[MACE-MPA-0 (machine-learned potential)] Mo₂N (#166), (101̄1) surface plane, 4.9-Å-thick slab: surface energy = 1.62 J/m2
[PBEsol] α-quartz SiO2 (P3121), (10-10) surface, 5.7 Å film: surface energy = 1.99 J/m2; vs experimental value: surface energy 1.03 J/m² (quartz, (10-10) face)